Al3GaCa2 [R-3m] by DFT (r2SCAN) => mean Bader basin volume (Ca) 14.5 Å³, mean Bader basin volume (Ga) 27.7 Å³, mean Bader basin volume (Al) 22.8 Å³
AlTl2KF6 [Fm-3m] by DFT (r2SCAN) (remark: elastically unstable) => density 6.03 g/cm³